DFT results

HSE06 + Boltzmann transport with a constant mean free path gives BaCd2 (space group Imma) (r2SCAN structure, axes a < b < c) (remark: the same calculation in r2SCAN missed its lab check; the mean Hall coefficient's sign depends on the scattering that is assumed) a low-field ordinary Hall constant at 295 K for a field applied along the a direction (positive if hole-like) of -6.75 ×10⁻¹⁰ m³/C, a weak-field ordinary Hall coefficient at 295 K with the magnetic field along the b axis of 4.63 ×10⁻¹⁰ m³/C, a normal Hall coefficient at 295 K in a weak magnetic field parallel to c (negative for n-type conduction) of -12.6 ×10⁻¹⁰ m³/C and an ordinary Hall coefficient R0 in the weak-field limit at 295 K, averaged over directions (negative for electron-like carriers) of -4.90 ×10⁻¹⁰ m³/C.
r2SCAN + Boltzmann transport with a constant mean free path gives Ti6Ge5 (space group Ibam) (r2SCAN structure, axes c < a < b) (remark: this method missed its lab check; the mean Hall coefficient's sign depends on the scattering that is assumed; the bands' parts of the mean Hall coefficient nearly cancel, so unequal scattering could change even its sign; so anisotropic that a polycrystal's value can lie far from the mean) a low-field ordinary Hall constant at 295 K for a field applied along the a direction (positive if hole-like) of 1.50 ×10⁻¹⁰ m³/C, a weak-field ordinary Hall coefficient at 295 K with the magnetic field along the b axis of 0.062 ×10⁻¹⁰ m³/C, a normal Hall coefficient at 295 K in a weak magnetic field parallel to c (negative for n-type conduction) of -3.52 ×10⁻¹⁰ m³/C and an ordinary Hall coefficient R0 in the weak-field limit at 295 K, averaged over directions (negative for electron-like carriers) of -0.653 ×10⁻¹⁰ m³/C.
HSE06 + Boltzmann transport with a constant mean free path gives B2 ScCu (space group Pm-3m) (r2SCAN structure) (remark: the same calculation in r2SCAN missed its lab check) a 295 K ordinary Hall coeff. (low field, − for electrons, + for holes) of 0.311 ×10⁻¹⁰ m³/C.
r2SCAN with spin–orbit coupling + Boltzmann transport with a constant mean free path predicts that Li2BaMg2Ge2 (space group R-3m) (r2SCAN structure) (remark: the same calculation in r2SCAN missed its lab check; its Fermi surface is small, so slight doping could change this greatly) has a low-field ordinary Hall constant at 295 K for a field applied along the a direction (positive if hole-like) of -169 ×10⁻¹⁰ m³/C, a normal Hall coefficient at 295 K in a weak magnetic field parallel to c (negative for n-type conduction) of 29.9 ×10⁻¹⁰ m³/C and an ordinary Hall coefficient R0 in the weak-field limit at 295 K, averaged over directions (negative for electron-like carriers) of -103 ×10⁻¹⁰ m³/C.
LAK + Boltzmann transport with a constant relaxation time predicts that NbNiP2 (space group Pnma) (r2SCAN structure, axes b < a < c) (remark: the same calculation in r2SCAN missed its lab check on Hall coefficients for a constant mean free path) has a low-field ordinary Hall constant at 295 K for a field applied along the a direction (positive if hole-like) of 11.7 ×10⁻¹⁰ m³/C, a weak-field ordinary Hall coefficient at 295 K with the magnetic field along the b axis of 2.17 ×10⁻¹⁰ m³/C, a normal Hall coefficient at 295 K in a weak magnetic field parallel to c (negative for n-type conduction) of 0.845 ×10⁻¹⁰ m³/C and an ordinary Hall coefficient R0 in the weak-field limit at 295 K, averaged over directions (negative for electron-like carriers) of 4.91 ×10⁻¹⁰ m³/C.
r2SCAN + Boltzmann transport with a constant relaxation time predicts that beta-TiCu4 (r2SCAN structure, axes b < a < c) (remark: this method missed its lab check on Hall coefficients for a constant mean free path; a component's sign depends on the scattering that is assumed) has a low-field ordinary Hall constant at 295 K for a field applied along the a direction (positive if hole-like) of -4.69 ×10⁻¹⁰ m³/C, a weak-field ordinary Hall coefficient at 295 K with the magnetic field along the b axis of -1.78 ×10⁻¹⁰ m³/C, a normal Hall coefficient at 295 K in a weak magnetic field parallel to c (negative for n-type conduction) of -2.18 ×10⁻¹⁰ m³/C and an ordinary Hall coefficient R0 in the weak-field limit at 295 K, averaged over directions (negative for electron-like carriers) of -2.88 ×10⁻¹⁰ m³/C.
HSE06 + Boltzmann transport with a constant mean free path predicts that SrPtSb (space group P-6m2) (r2SCAN structure) (remark: the same calculation in r2SCAN missed its lab check; without dispersion, so weakly bound layers or chains may lie too far apart; so anisotropic that a polycrystal's value can lie far from the mean) has a low-field ordinary Hall constant at 295 K for a field applied along the a direction (positive if hole-like) of 3.31 ×10⁻¹⁰ m³/C, a normal Hall coefficient at 295 K in a weak magnetic field parallel to c (negative for n-type conduction) of 4.49 ×10⁻¹⁰ m³/C and an ordinary Hall coefficient R0 in the weak-field limit at 295 K, averaged over directions (negative for electron-like carriers) of 3.71 ×10⁻¹⁰ m³/C.
r2SCAN + Boltzmann transport with a constant mean free path predicts that InMo6S8 (space group R-3) (r2SCAN structure) (remark: this method missed its lab check; the mean Hall coefficient's sign depends on the scattering that is assumed) has a low-field ordinary Hall constant at 295 K for a field applied along the a direction (positive if hole-like) of 1.45 ×10⁻¹⁰ m³/C, a normal Hall coefficient at 295 K in a weak magnetic field parallel to c (negative for n-type conduction) of 11.1 ×10⁻¹⁰ m³/C and an ordinary Hall coefficient R0 in the weak-field limit at 295 K, averaged over directions (negative for electron-like carriers) of 4.66 ×10⁻¹⁰ m³/C.
LAK + Boltzmann transport with a constant relaxation time gives YPt2 (space group Fd-3m) (r2SCAN structure) (remark: the same calculation in r2SCAN missed its lab check on Hall coefficients for a constant mean free path) a 295 K ordinary Hall coeff. (low field, − for electrons, + for holes) of 7.78 ×10⁻¹⁰ m³/C.
LAK + Boltzmann transport with a constant relaxation time gives MoNiP8 (space group P-31c) (r2SCAN structure) (remark: the same calculation in r2SCAN missed its lab check on Hall coefficients for a constant mean free path; the mean Hall coefficient's sign depends on the scattering that is assumed) a low-field ordinary Hall constant at 295 K for a field applied along the a direction (positive if hole-like) of -40.9 ×10⁻¹⁰ m³/C, a normal Hall coefficient at 295 K in a weak magnetic field parallel to c (negative for n-type conduction) of -17.3 ×10⁻¹⁰ m³/C and an ordinary Hall coefficient R0 in the weak-field limit at 295 K, averaged over directions (negative for electron-like carriers) of -33.0 ×10⁻¹⁰ m³/C.
r2SCAN with spin–orbit coupling + Boltzmann transport with a constant relaxation time predicts that Hf2CuGe4 (space group Cmcm) (r2SCAN structure, axes c < a < b) (remark: the same calculation in r2SCAN missed its lab check on Hall coefficients for a constant mean free path; a component's sign depends on the scattering that is assumed; so anisotropic that a polycrystal's value can lie far from the mean) has a low-field ordinary Hall constant at 295 K for a field applied along the a direction (positive if hole-like) of 9.66 ×10⁻¹⁰ m³/C, a weak-field ordinary Hall coefficient at 295 K with the magnetic field along the b axis of -1.14 ×10⁻¹⁰ m³/C, a normal Hall coefficient at 295 K in a weak magnetic field parallel to c (negative for n-type conduction) of 8.68 ×10⁻¹⁰ m³/C and an ordinary Hall coefficient R0 in the weak-field limit at 295 K, averaged over directions (negative for electron-like carriers) of 5.74 ×10⁻¹⁰ m³/C.
LAK + Boltzmann transport with a constant relaxation time predicts that vanadium aluminum carbide MAX phase (r2SCAN structure) (remark: the same calculation in r2SCAN missed its lab check on Hall coefficients for a constant mean free path; a component's sign depends on the scattering that is assumed; so anisotropic that a polycrystal's value can lie far from the mean) has a low-field ordinary Hall constant at 295 K for a field applied along the a direction (positive if hole-like) of -2.53 ×10⁻¹⁰ m³/C, a normal Hall coefficient at 295 K in a weak magnetic field parallel to c (negative for n-type conduction) of 0.128 ×10⁻¹⁰ m³/C and an ordinary Hall coefficient R0 in the weak-field limit at 295 K, averaged over directions (negative for electron-like carriers) of -1.65 ×10⁻¹⁰ m³/C.
HSE06 + Boltzmann transport with a constant relaxation time predicts that YCBr (space group C2/m) (r2SCAN structure, axes b < a < c) (remark: the same calculation in r2SCAN missed its lab check on Hall coefficients for a constant mean free path; without dispersion, so weakly bound layers or chains may lie too far apart; so anisotropic that a polycrystal's value can lie far from the mean; numerically unsure, as it hardly conducts in one direction) has an ordinary Hall coefficient R0 in the weak-field limit at 295 K, averaged over directions (negative for electron-like carriers) of -1.75 ×10⁻¹⁰ m³/C.
r2SCAN + Boltzmann transport with a constant relaxation time gives ZrOsSi (space group Pnma) (r2SCAN structure, axes b < a < c) (remark: this method missed its lab check on Hall coefficients for a constant mean free path; it has a gap, or nearly one, in some functional, so may be no metal; a component's sign depends on the scattering that is assumed) a low-field ordinary Hall constant at 295 K for a field applied along the a direction (positive if hole-like) of 66.7 ×10⁻¹⁰ m³/C, a weak-field ordinary Hall coefficient at 295 K with the magnetic field along the b axis of 112 ×10⁻¹⁰ m³/C, a normal Hall coefficient at 295 K in a weak magnetic field parallel to c (negative for n-type conduction) of 28.5 ×10⁻¹⁰ m³/C and an ordinary Hall coefficient R0 in the weak-field limit at 295 K, averaged over directions (negative for electron-like carriers) of 69.2 ×10⁻¹⁰ m³/C.
LAK + Boltzmann transport with a constant relaxation time predicts that HfRhSn (space group P-62m) (r2SCAN structure) (remark: the same calculation in r2SCAN missed its lab check on Hall coefficients for a constant mean free path; so anisotropic that a polycrystal's value can lie far from the mean; numerically unsure, as it hardly conducts in one direction) has a low-field ordinary Hall constant at 295 K for a field applied along the a direction (positive if hole-like) of 5.62 ×10⁻¹⁰ m³/C, a normal Hall coefficient at 295 K in a weak magnetic field parallel to c (negative for n-type conduction) of -37.5 ×10⁻¹⁰ m³/C and an ordinary Hall coefficient R0 in the weak-field limit at 295 K, averaged over directions (negative for electron-like carriers) of -8.76 ×10⁻¹⁰ m³/C.
HSE06 + Boltzmann transport with a constant relaxation time gives YAu3 (space group Pmmn) (r2SCAN structure, axes a < c < b) (remark: the same calculation in r2SCAN missed its lab check on Hall coefficients for a constant mean free path; the mean Hall coefficient's sign depends on the scattering that is assumed) a low-field ordinary Hall constant at 295 K for a field applied along the a direction (positive if hole-like) of -2.68 ×10⁻¹⁰ m³/C, a weak-field ordinary Hall coefficient at 295 K with the magnetic field along the b axis of -2.90 ×10⁻¹⁰ m³/C, a normal Hall coefficient at 295 K in a weak magnetic field parallel to c (negative for n-type conduction) of 1.19 ×10⁻¹⁰ m³/C and an ordinary Hall coefficient R0 in the weak-field limit at 295 K, averaged over directions (negative for electron-like carriers) of -1.46 ×10⁻¹⁰ m³/C.
r2SCAN + Boltzmann transport with a constant relaxation time gives C15 ScIr2 (r2SCAN structure) (remark: this method missed its lab check on Hall coefficients for a constant mean free path; the lattice has imaginary phonons at 295 K in one or more functionals; the mean Hall coefficient's sign depends on the scattering that is assumed) a 295 K ordinary Hall coeff. (low field, − for electrons, + for holes) of -5.47 ×10⁻¹⁰ m³/C.
LAK + Boltzmann transport with a constant relaxation time gives CsCl-type LuCd (r2SCAN structure) (remark: the same calculation in r2SCAN missed its lab check on Hall coefficients for a constant mean free path; the mean Hall coefficient's sign depends on the scattering that is assumed) a 295 K ordinary Hall coeff. (low field, − for electrons, + for holes) of 0.869 ×10⁻¹⁰ m³/C.
PBEsol + Boltzmann transport with a constant relaxation time gives Heusler CuAuZn2 (space group Fm-3m) (r2SCAN structure) (remark: the same calculation in r2SCAN missed its lab check on Hall coefficients for a constant mean free path; the lattice has imaginary phonons at 295 K in one or more functionals) a 295 K ordinary Hall coeff. (low field, − for electrons, + for holes) of 0.417 ×10⁻¹⁰ m³/C.
PBEsol + Boltzmann transport with a constant relaxation time predicts that YAu2Si2 (space group I4/mmm) (r2SCAN structure) (remark: the same calculation in r2SCAN missed its lab check on Hall coefficients for a constant mean free path) has a low-field ordinary Hall constant at 295 K for a field applied along the a direction (positive if hole-like) of 1.97 ×10⁻¹⁰ m³/C, a normal Hall coefficient at 295 K in a weak magnetic field parallel to c (negative for n-type conduction) of 1.19 ×10⁻¹⁰ m³/C and an ordinary Hall coefficient R0 in the weak-field limit at 295 K, averaged over directions (negative for electron-like carriers) of 1.71 ×10⁻¹⁰ m³/C.
r2SCAN + Boltzmann transport with a constant mean free path gives A15 Mo3Sn (space group Pm-3n) (r2SCAN structure) (remark: this method missed its lab check; the mean Hall coefficient's sign depends on the scattering that is assumed; the bands' parts of the mean Hall coefficient nearly cancel, so unequal scattering could change even its sign) a 295 K ordinary Hall coeff. (low field, − for electrons, + for holes) of -0.192 ×10⁻¹⁰ m³/C.
LAK + Boltzmann transport with a constant mean free path predicts that LuAu3Al7 (space group R-3c) (r2SCAN structure) (remark: the same calculation in r2SCAN missed its lab check; so anisotropic that a polycrystal's value can lie far from the mean) has a low-field ordinary Hall constant at 295 K for a field applied along the a direction (positive if hole-like) of 10.9 ×10⁻¹⁰ m³/C, a normal Hall coefficient at 295 K in a weak magnetic field parallel to c (negative for n-type conduction) of 5.17 ×10⁻¹⁰ m³/C and an ordinary Hall coefficient R0 in the weak-field limit at 295 K, averaged over directions (negative for electron-like carriers) of 8.98 ×10⁻¹⁰ m³/C.
PBEsol + Boltzmann transport with a constant relaxation time predicts that Mg2Au (space group Pnma) (r2SCAN structure, axes b < a < c) (remark: the same calculation in r2SCAN missed its lab check on Hall coefficients for a constant mean free path; a component's sign depends on the scattering that is assumed) has a low-field ordinary Hall constant at 295 K for a field applied along the a direction (positive if hole-like) of 0.292 ×10⁻¹⁰ m³/C, a weak-field ordinary Hall coefficient at 295 K with the magnetic field along the b axis of 0.391 ×10⁻¹⁰ m³/C, a normal Hall coefficient at 295 K in a weak magnetic field parallel to c (negative for n-type conduction) of 1.16 ×10⁻¹⁰ m³/C and an ordinary Hall coefficient R0 in the weak-field limit at 295 K, averaged over directions (negative for electron-like carriers) of 0.613 ×10⁻¹⁰ m³/C.
HSE06 + Boltzmann transport with a constant relaxation time gives rock-salt LuS (space group Fm-3m) (r2SCAN structure) (remark: the same calculation in r2SCAN missed its lab check on Hall coefficients for a constant mean free path) a 295 K ordinary Hall coeff. (low field, − for electrons, + for holes) of -1.98 ×10⁻¹⁰ m³/C.